Computed values

Compound	Space group	System	Theory	Remark	Result
wurtzite ZnS with Ca on 33.3% of the cation sites	-	stress-free, one quasi-random Zn32Ca16S48 cell, single domain	r2SCAN meta-GGA	not checked against measurements	piezoelectric constant e33 1.06 C/m²; piezoelectric constant e31 -0.21 C/m²; piezoelectric constant e15 -0.23 C/m²; piezoelectric constant e31,f of a clamped film -0.83 C/m²
2×1-reconstructed Si(100) surface with each dimer atom capped by a single hydrogen atom	-	reaction Si-H* + La(iPrCp)3 → Si-La(iPrCp)2* + iPrCpH (ligand exchange on a hydrogen-ended surface), slab area 1.18 nm² per cell	r2SCAN+rVV10	not checked against measurements	overall barrier (largest rise from any state to a later one, desorption included) 1.72 eV
2H-AlN	-	Au incorporated on the Al sublattice (AuAl), total spin moment of 2 μB in the +2 charge state and 3 μB in the +1 charge state	HSE06 hybrid DFT	such values missed their lab check	emission width at 0 K (electron capture at charge +2) 0.47 eV
pyridine adsorbed on α-cristobalite SiO2(101) with 4.9 NH2 per nm²	-	0.61 intact molecules per nm²	r2SCAN+rVV10	the surface is metastable, as it has a lower form	shortest hydrogen bond (N-H···N, from the surface's H to the acceptor) 2.13 Å
MoN	No. 62	Os incorporated on the N sublattice (OsN), element-rich limits at μ_i = μ_i(pure element) or where a vacancy formation energy reaches zero, other compounds neglected	PBEsol on r2SCAN geometries	not checked against measurements; the perfect host can distort, which makes this less sure	solution energy (Mo-rich, Os from bulk Os) 7.07 eV; solution energy (N-rich, Os from bulk Os) 8.15 eV
elementary step CH₃CH₂OH* → CH₃CHOH* + H* on CH₂CHCHCH₂-covered Ru(0001) with 2.0 preadsorbed CH₂CHCHCH₂ per nm²	-	cell cross-section 1.02 nm^2	harmonic transition-state theory on RPBE//rev-vdW-DF2	the reactant is unbound in this method, so this means little	log10 of the forward rate constant in s⁻¹ (200 °C) 3.5; log10 of the forward rate constant in s⁻¹ (300 °C) 5.0; log10 of the forward rate constant in s⁻¹ (400 °C) 6.1
4H-SiC(000-1), with one H on each top C atom, after adsorbing 12.2 H per nm²	-	removal of one surface atom as SiH3(g), 0.98 nm² cell	r2SCAN+rVV10	not checked against measurements; a rebuilt layer, which a real surface needn't reach; an upper bound; on the hexagonally stacked one of this polytype's two terraces	removal energy (at the easiest site found, with any ligands taken from the surface) 3.29 eV
elementary step CH₂CCH* → CH₂CC* + H* on the Al/Cu-terminated θ-CuAl₂(101) surface	-	-	optB88-vdW//rev-vdW-DF2	the same calculation in rev-vdW-DF2 missed its lab check	activation barrier from the adsorbed reactant 1.61 eV
amorphous Al₂O₃ sandwiched between Mo(110) electrodes with 6.2 additional O atoms/nm²	-	O atom (bonded to 3 Mo at 2.07 to 2.18 Å; 3.3 Å from the defect's centre; 1.3 Å outside the electrode's outer plane) at Ti on Al's site (2.3 Å into the amorphous Al2O3 from the electrode's outer plane) in a stack	PBEsol ΔSCF on r2SCAN geometries	atoms' shifts narrowly missed their lab check; one small model of the interface; the stack has a lower, rebuilt form; includes a wider rearrangement of the stack; atoms move off their sites; the oxide's binding energies are probably too high	core-level O 1s binding energy (from the Fermi level, calibrated to one measured line) 530.69 eV
polar o-HfO₂ with 6.25% of the cations replaced by Y and 1.56% of the O sites left vacant as compensation	-	uniform switching with polar-spacer interchange, (111) film, ε_biax = -2%, one quasirandom Hf₃₀Y₂O₆₃ cell	DFT (PBEsol)	the same calculation in r2SCAN+rVV10 missed its lab check; real films switch at far lower fields	intrinsic coercive field from the path's steepest slope (forward) 11.2 MV/cm; intrinsic coercive field from the path's steepest slope (backward) 9.6 MV/cm
interstitial H near the interface of SiO2 on relaxed Si0.5Ge0.5(001)	-	0.3 Å into Si₀.₅Ge₀.₅ from interface 1, Si coordination 2 (charge +1) and 1 (charge -1)	HSE06 hybrid DFT	one site in one model; a metastable level; this method missed its lab check	transition level above valence band of Si0.5Ge0.5 (+1/0) 0.76 eV; transition level below conduction band of Si0.5Ge0.5 (+1/0) 0.17 eV; transition level above valence band of amorphous SiO2 (+1/0) 5.04 eV; transition level below conduction band of amorphous SiO2 (+1/0) 2.43 eV; transition level above valence band of Si0.5Ge0.5 (0/-1) 0.36 eV; transition level below conduction band of Si0.5Ge0.5 (0/-1) 0.57 eV
a-InGaZnO (In:Ga:Zn = 1:1:2)	-	O atom (bonded to 2 Ga and 1 Zn; 2.77 Å from the defect) at an O vacancy (charge 0; the missing O was bonded to 2 Ga and 1 Zn; nearest metals Ga at 1.5 Å, Ga at 1.7 Å, Zn at 2.0 Å, Zn at 3.5 Å and Ga at 3.6 Å)	LAK on r2SCAN geometries	such values missed their lab check; a learned potential made the glass	quadrupole coupling C_Q of ¹⁷O 4.55 MHz